According to hybrid DFT (HSE06), the complex formed by a tin-on-hafnium substitution and a nitrogen-on-oxygen substitution in baddeleyite-type hafnium oxide (charge 0, spin 1/2, on the O site with 3 Hf at a mean 2.08 Å, about C1 symmetry, nucleus: Hf with 6 O at 2.03 to 2.23 Å and 1 N at 2.16 Å, 2.16 Å from the atom with the most spin) (remark: this charge is never the stable one; the isotropic part lacks core polarization) has a principal ¹⁷⁷Hf hyperfine value (smallest in size) of -22.3 MHz, a principal ¹⁷⁷Hf hyperfine value (middle in size) of -23.6 MHz and a principal ¹⁷⁷Hf hyperfine value (largest in size) of -25.8 MHz.